First-principles data

MoWHf2Si8 (space group Cmm2); SCAN; energy of formation: -0.3 eV/atom
Ge2Ga2Se5 (space group P-3m1); PET-OMAD-S (machine-learned potential) (remark: doubtful: it includes the strain energy of another functional's geometry); energy of formation: -0.3 eV/atom
GaIn (space group R-3m); DFT (PBE); energy of formation: 0.0 eV/atom
Ir2ScY4Mg (space group R-3m); DFT (PBE); energy of formation: -0.3 eV/atom
CaBe2Ge2-type Pt2SrAs2; DFT (PBE) (remark: doubtful: it includes the strain energy of another functional's geometry); energy of formation: -0.7 eV/atom
Zr3HfS8 (space group P1); SevenNet-l3i5 (machine-learned potential); energy of formation: -1.5 eV/atom
Al4N3P (space group P-6m2); PET-MAD-S 1.6 (machine-learned potential) (remark: doubtful: it includes the strain energy of another functional's geometry); energy of formation: -0.4 eV/atom
RuCu4 (space group R-3m); DFT (PBEsol); energy of formation: 0.1 eV/atom
ZrHf2CN2 (space group C2/m), C2/m order; PET-OMAD-S (machine-learned potential); energy of formation: -1.7 eV/atom
TlCdAg2 (space group Pmm2); SevenNet-l3i5 (machine-learned potential); energy of formation: 0.0 eV/atom
AlLiNCl (space group R3m); DFT (LDA) (remark: doubtful: it includes the strain energy of another functional's geometry); energy of formation: -1.5 eV/atom
Ru2PbSrO6 (space group I-42m); DFT (PBEsol); energy of formation: -1.5 eV/atom